DFT results

Zr₅Sn₃Sb (P6₃/mcm) | r2SCAN meta-GGA | bulk elastic modulus: 111 GPa